At the DFT-r2SCAN level, ordered ZnSe₀.₈S₀.₂ [R3m, No. 160] shows a rms displacement along one axis at 0 K (Zn) of 0.048 Å, a rms displacement along one axis at 0 K (Se) of 0.042 Å and a rms displacement along one axis at 0 K (S) of 0.050 Å.
At the r²SCAN+U level, FeBiO₄ [I4₁md, No. 109] shows a rms displacement along one axis at 0 K (Bi) of 0.027 Å, a rms displacement along one axis at 0 K (Fe) of 0.040 Å and a rms displacement along one axis at 0 K (O) of 0.057 Å.
According to r²SCAN+rVV10, matlockite-type calcium hydride bromide has a rms displacement along one axis at 0 K (Ca) of 0.053 Å, a rms displacement along one axis at 0 K (H) of 0.136 Å and a rms displacement along one axis at 0 K (Br) of 0.048 Å.
At the DFT-r2SCAN level, NbTaCu₆S₈ [P4̄m2, No. 115] shows a rms displacement along one axis at 0 K (Cu) of 0.052 Å, a rms displacement along one axis at 0 K (Ta) of 0.030 Å, a rms displacement along one axis at 0 K (Nb) of 0.034 Å and a rms displacement along one axis at 0 K (S) of 0.051 Å.
According to DFT-r2SCAN, Zn(NO3)2 [R-3] has a rms displacement along one axis at 0 K (Zn) of 0.048 Å, a rms displacement along one axis at 0 K (N) of 0.054 Å and a rms displacement along one axis at 0 K (O) of 0.067 Å.
According to r²SCAN+U, FeAs₂O₆ [C2/m, No. 12] has a rms displacement along one axis at 0 K (Fe) of 0.042 Å, a rms displacement along one axis at 0 K (As) of 0.032 Å and a rms displacement along one axis at 0 K (O) of 0.050 Å.
According to DFT-r2SCAN, post-titanite CaGe₂O₅ has a rms displacement along one axis at 0 K (Ca) of 0.044 Å, a rms displacement along one axis at 0 K (Ge) of 0.033 Å and a rms displacement along one axis at 0 K (O) of 0.052 Å.
At the DFT-r2SCAN level, ordered In₀.₅Al₀.₅N [I4̄2d, No. 122] shows a rms displacement along one axis at 0 K (In) of 0.033 Å, a rms displacement along one axis at 0 K (Al) of 0.042 Å and a rms displacement along one axis at 0 K (N) of 0.050 Å.
According to r²SCAN+rVV10, PtRb₂S₂ [Immm, No. 71] has a rms displacement along one axis at 0 K (Rb) of 0.051 Å, a rms displacement along one axis at 0 K (Pt) of 0.033 Å and a rms displacement along one axis at 0 K (S) of 0.053 Å.
According to DFT-r2SCAN, Bi₂PtRuZr₂ [I4̄2d, No. 122] has a rms displacement along one axis at 0 K (Zr) of 0.035 Å, a rms displacement along one axis at 0 K (Ru) of 0.033 Å, a rms displacement along one axis at 0 K (Pt) of 0.030 Å and a rms displacement along one axis at 0 K (Bi) of 0.029 Å.
According to DFT-r2SCAN, DyNiP [P63/mmc] has a rms displacement along one axis at 0 K (Dy) of 0.033 Å, a rms displacement along one axis at 0 K (Ni) of 0.042 Å and a rms displacement along one axis at 0 K (P) of 0.046 Å.
At the DFT-r2SCAN level, Zr₅Sc₂O₁₃ [R3, No. 146] shows a rms displacement along one axis at 0 K (Sc) of 0.043 Å, a rms displacement along one axis at 0 K (Zr) of 0.033 Å and a rms displacement along one axis at 0 K (O) of 0.054 Å.